Calculated properties

Ru (P63/mmc), cleavage through a sheet of Fe on Ru sites in the (0001) plane, 3.95 Fe per nm² or 1 per 4 primitive cells of the plane, neutral cell, cut between atomic planes 2.13 Å apart
functional: RPBE on rescaled r2SCAN geometries
remark: not checked against measurements
relaxed work of separation W$_{sep}$ (both surfaces combined): 4.68 J/m^2

the reactant complex of the gas-phase reaction MoO2(acac)2 + SiH3NHSiH3 → MoO2(N(SiH3)2)(acac) + Hacac, singlet; second reactant: a molecular model of an imide bridge; surface modeled: silicon nitride; Hacac: acetylacetone (enol), acac: acetylacetonate
functional: ωB97X-D3(BJ)
distance between the Mo and O atoms whose bond is broken in the reaction: 2.00 Å
bond order (Mayer) of the Mo–O bond broken on going from reactants to products: 0.92
distance between the H and N atoms whose bond is broken in the reaction: 1.02 Å
bond order (Mayer) of the H–N bond broken on going from reactants to products: 0.86
Mo-N bond distance (bond that forms during the reaction): 4.45 Å
Mayer bond order of the Mo–N bond formed in the reaction: 0.00

aqueous cleavage of the Si-O bond of Si(OH)2-O in the ring Si(OH)2O(SiH2O) (a cluster model of strained SiO2) by F⁻ with NH4⁺, 1 M pre-complexed etchant, +3 explicit H2O, associative route
functional: DLPNO-CCSD(T)/CBS//B3LYP-D4 plus ωB97M-V/SMD solvation
remark: this method missed its lab check; the change with temperature is unreliable
common logarithm of the transition-state theory (TST) rate per bond per second with 1 molar pre-associated etchant at 80 °C: 7.5

a-InZnO (In:Zn = 2:1), In atom (neighbours O at 2.03, 2.12, 2.18, 2.24 and 2.26 Å; nearest metal In at 3.08 Å; 3.99 Å from the defect) at an O vacancy (charge +2; the missing O was bonded to 3 In and 1 Zn; nearest metals Zn at 2.1 Å, In at 2.4 Å, In at 2.5 Å, In at 3.0 Å and Zn at 3.7 Å)
functional: HSE06 on r2SCAN geometries
remark: such values missed their lab check, which had only other elements; a learned potential made the glass; includes a lasting rearrangement of the glass
¹¹⁵In nuclear quadrupole coupling constant (C_Q): 369 MHz
EFG asymmetry parameter η: 0.44

Hf$_{0.5}$Zr$_{0.5}$O$_2$:Sn (Pca2₁, Sn on 6.25% of cation sites), biaxially strained (-2%) (111) film, single Hf$_{15}$Zr$_{15}$Sn$_2$O$_{64}$ SQS, coherent polarization reversal, O-crossing path through Pbcm (cation planes traversed)
functional: r2SCAN+rVV10
remark: this method missed its lab check; real films switch at far lower fields
homogeneous-switching coercive field from the path's steepest slope, forward: 14.2 MV/cm
ideal coercive field from the steepest point of the switching energy profile, backward: 14.3 MV/cm

unsupported (010) nanosheet comprising 6 cationic layers of orthorhombic Pca21-ZrO$_2$, polarization axis c, 2×1 in-plane supercell, no surface passivation, 2 Zr replaced by La plus 1 O vacancy per 54 Å², substitution one cation layer below the outermost
functional: r2SCAN on r2SCAN+rVV10 geometries
remark: not checked against measurements
dopant solution energy (source: hexagonal La$_2$O$_3$, sink: monoclinic ZrO$_2$): -0.030 eV per La
doping-induced change in the vacuum level difference (dopant-side surface minus opposite surface): -0.66 eV

beta-silicon carbide, Cr substituting for Si (CrSi), 3C polytype, charge +1, spin 1/2, about D2d symmetry, nucleus: Cr with 4 C at 1.89 to 1.90 Å, part of the defect and with the most spin
functional: DD-PBE0 on HSE06 geometries
remark: transition-metal guests' couplings missed their lab check; the orbital term is left out, and may be large
isotropic component of the chromium-53 hyperfine tensor: 16.7 MHz
axial part (A∥ − A$_{iso}$)/2 of the ⁵³Cr hyperfine tensor: 22.5 MHz

bare monoclinic ZrO2(-111), W atom (bonded to 6 F, and to O of the surface) of intact adsorbed WF6, coverage 0.75 per nm²
functional: HSE06 ΔSCF on r2SCAN+rVV10 geometries
remark: not checked against measurements; at best metastable, as a reacted form is lower; less sure, as electrons probably drifted into a level that the hole pulls down; less sure for a transition metal in a compound
tungsten 4f7/2 core-electron binding energy shift (ΔCEBE) from W bonded to 6 F in gaseous WF$_6$: -3.07 eV

tetragonal rutile tin dioxide, Co substituting for Sn (CoSn), N↑ − N↓ equivalent to 2 μB at q = +1 and 1 μB at q = 0
functional: HISS
remark: the spin is unsure; a lower electronic state was found; such barriers missed their lab check, and real ones can be far lower
Marcus barrier height for electron trapping at the defect with charge +1: 0.70 eV
classical hole trapping barrier from configuration-coordinate potential energy curves, defect charge 0 before capture: 0.01 eV
Marcus barrier for hole capture in charge state 0: 0.01 eV

monoclinic hafnia, Al–Y defect pair (AlHf–YHf), charge -1, spin 1/2, about C1 symmetry, nucleus: Hf with 7 O at 2.03 to 2.28 Å, 3.71 Å from the atom with the most spin
functional: r2SCAN on HSE06 geometries
remark: this charge is never the stable one; the isotropic part lacks core polarization
Hf-177 isotropic HFCC: -6.31 MHz
dipolar ¹⁷⁷Hf hyperfine coupling constant T (A∥ = a$_{iso}$ + 2T): 0.95 MHz

a-InGaO (In:Ga = 1:2), O atom (bonded to 2 In and 1 Ga; 3.85 Å from the defect) at an O vacancy (charge 0; the missing O was bonded to 3 Ga; nearest metals Ga at 1.5 Å, Ga at 1.5 Å, Ga at 2.4 Å, Ga at 3.0 Å and Ga at 3.0 Å)
functional: LAK on r2SCAN geometries
remark: such values missed their lab check; a learned potential made the glass
¹⁷O quadrupolar coupling constant C_Q: 2.88 MHz

regular Si-O bond near the interface of amorphous-SiO$_2$-supported orthorhombic HfO$_2$(100), 0.6 Å into the amorphous SiO2 from interface 1, total charge 0, reaction: among the atoms of Si-O + H2O, a step that breaks Hf-O, Hf-O and O-H and forms Hf-O and O-H
functional: RPBE + transition-state theory with a kT/h prefactor
remark: one path at one site in one model; a more direct path may be much lower; not checked against measurements
log10 of the ZPE-corrected forward rate constant in s⁻¹ at 125 °C: -11.8
log10 of the ZPE-corrected forward rate constant in s⁻¹ at 400 °C: -1.5
log10 of the backward rate constant in s⁻¹, including ZPE correction, at 125 °C: 8.1
log10 of the backward rate constant in s⁻¹, including ZPE correction, at 400 °C: 10.3

the reactant complex of the gas-phase protolysis Si(CH3)3(N(CH3)2) + CH3CH2OH → Si(CH3)2(N(CH3)2)(OCH2CH3) + CH4, singlet
functional: PBE0-D3(BJ)//ωB97X-D3(BJ)
remark: not checked against measurements
enthalpy relative to the separated reactants at 298 K: -30.7 kJ mol⁻¹

amorphous 1:4:1 indium-gallium-zinc oxide, Ga atom (with a share of the trapped electrons; neighbours O at 1.92 and 2.04 Å; nearest metal Zn at 2.68 Å; 2.22 Å from the defect) at an O vacancy holding one H (charge -1; as H on metal; the missing O was bonded to 1 In, 2 Ga and 1 Zn; nearest metals Zn at 2.1 Å, In at 2.2 Å, Ga at 2.2 Å, Ga at 2.8 Å and Zn at 3.1 Å)
functional: r2SCAN ΔSCF
remark: not checked against measurements; a learned potential made the glass; it may ionize in a larger cell; metals trap two of the electrons, and in HSE06 such forms are almost never as stable as charge +1; without the cell's charged background, about 0.2 eV higher per unit of positive charge
XPS chemical shift ΔE$_b$ of the Ga 2p level relative to its mean in the defect-free film: -0.98 eV

shorted FeCAP made of (001)-oriented Pca21 Hf$_{0.5}$Zr$_{0.5}$O$_2$ and (111)-oriented, titanium-terminated TiN electrodes, 8 cation planes thick, ordered alloy, rock-salt TiN strained to fit the film, abrupt single-domain model, polarization counted from cubic fluorite, with La in place of all the outermost cations and 1/2 O removed for each outermost cation at its top interface, polarized away from the top interface
functional: RPBE on r2SCAN+rVV10 geometries
remark: the same calculation in HSE06 missed its lab check; the film became distorted at an interface
electron barrier height for polarization directed away from the interface: 1.65 eV
conduction-band offset from the electrode Fermi level (P toward the interface): 0.27 eV
E$_F$ − E$_V$ at the interface that the polarisation points away from: 2.49 eV
hole Schottky barrier height with polarization pointing toward the interface: 3.86 eV

SiO$_2$ on Si$_{0.75}$Ge$_{0.25}$(001) pseudomorphic to Si, Ge atom (bonded to 4 Si at 2.39 to 2.54 Å; 2.3 Å from the defect's centre; 0.5 Å into the Si0.75Ge0.25 from the interface) at a Ge vacancy (charge -1; spin moment 1 μB; 2.1 Å into the Si0.75Ge0.25 from the interface) in a stack
functional: r2SCAN ΔSCF on HSE06 geometries
remark: atoms' shifts narrowly missed their lab check; one small model of the interface; the alloy is an ordered stand-in; the mean of any spin-split line
Ge 2p core-level shift (CLS) referenced to the same atom in the defect-free cell: -0.58 eV